[r²SCAN+rVV10] Y₄Nb₃O₁₂(AsO₄) [C2]: change of the mean refractive index with pressure = 2.68 10⁻³ per GPa, largest stress-optic coefficient = 32.8 per TPa, largest acousto-optic figure of merit for longitudinal sound = 1.32 10⁻¹⁵ s³/kg, largest Brillouin figure n⁷p²/ρv = 85.1 10⁻⁹ m² s/kg
[r²SCAN+rVV10] CaAl₂Te₄ [I4̄]: change of the mean refractive index with pressure = 82.91 10⁻³ per GPa, largest acousto-optic figure of merit for longitudinal sound = 339.7 10⁻¹⁵ s³/kg, largest Brillouin figure n⁷p²/ρv = 3793.6 10⁻⁹ m² s/kg
[r²SCAN+rVV10] AuScS₂ [R3̄m]: change of the mean refractive index with pressure = 22.63 10⁻³ per GPa, largest acousto-optic figure of merit for longitudinal sound = 38.36 10⁻¹⁵ s³/kg, largest Brillouin figure n⁷p²/ρv = 1276 10⁻⁹ m² s/kg
[r²SCAN+rVV10] Rb2S2 [Immm]: change of the mean refractive index with pressure = 24.60 10⁻³ per GPa, largest stress-optic coefficient = 26.43 per TPa, largest acousto-optic figure of merit for longitudinal sound = 21.9 10⁻¹⁵ s³/kg, largest Brillouin figure n⁷p²/ρv = 333.9 10⁻⁹ m² s/kg
[r²SCAN+rVV10] Rb₂(NO₂)Br [Amm2]: change of the mean refractive index with pressure = 19.81 10⁻³ per GPa, largest stress-optic coefficient = 8.7 per TPa, largest acousto-optic figure of merit for longitudinal sound = 11.28 10⁻¹⁵ s³/kg, largest Brillouin figure n⁷p²/ρv = 152.7 10⁻⁹ m² s/kg
[r²SCAN+rVV10] rubidium hydrogen sulfide [P2₁/m]: change of the mean refractive index with pressure = 30.88 10⁻³ per GPa, largest acousto-optic figure of merit for longitudinal sound = 24.3 10⁻¹⁵ s³/kg, largest Brillouin figure n⁷p²/ρv = 248 10⁻⁹ m² s/kg
[r²SCAN+rVV10] NaAgO [I4/mmm]: change of the mean refractive index with pressure = 13.44 10⁻³ per GPa, largest stress-optic coefficient = 17.9 per TPa, largest acousto-optic figure of merit for longitudinal sound = 11.29 10⁻¹⁵ s³/kg, largest Brillouin figure n⁷p²/ρv = 395.2 10⁻⁹ m² s/kg
[r²SCAN+rVV10] Mg₂SiTe₄ [I4̄]: change of the mean refractive index with pressure = 41.59 10⁻³ per GPa, largest stress-optic coefficient = 21.9 per TPa, largest acousto-optic figure of merit for longitudinal sound = 93.09 10⁻¹⁵ s³/kg, largest Brillouin figure n⁷p²/ρv = 1834.2 10⁻⁹ m² s/kg
[r²SCAN+rVV10] Na3AgS2 [Ibam]: change of the mean refractive index with pressure = 9.85 10⁻³ per GPa, largest stress-optic coefficient = 15 per TPa, largest acousto-optic figure of merit for longitudinal sound = 9.45 10⁻¹⁵ s³/kg, largest Brillouin figure n⁷p²/ρv = 166 10⁻⁹ m² s/kg
[DFT-r2SCAN] RbKO [Pnma]: change of the mean refractive index with pressure = 3.54 10⁻³ per GPa, largest stress-optic coefficient = 2.94 per TPa, largest acousto-optic figure of merit for longitudinal sound = 0.44 10⁻¹⁵ s³/kg, largest Brillouin figure n⁷p²/ρv = 12.8 10⁻⁹ m² s/kg
[r²SCAN+rVV10] Tl₂Ba₃I₈ [C2]: change of the mean refractive index with pressure = 51.32 10⁻³ per GPa, largest stress-optic coefficient = 34.62 per TPa, largest acousto-optic figure of merit for longitudinal sound = 99 10⁻¹⁵ s³/kg, largest Brillouin figure n⁷p²/ρv = 984.9 10⁻⁹ m² s/kg
[r²SCAN+rVV10] Ba₇SrTi₈O₂₄ [R3m]: change of the mean refractive index with pressure = 12.96 10⁻³ per GPa, largest stress-optic coefficient = 77.27 per TPa, largest acousto-optic figure of merit for longitudinal sound = 30.24 10⁻¹⁵ s³/kg, largest Brillouin figure n⁷p²/ρv = 1342 10⁻⁹ m² s/kg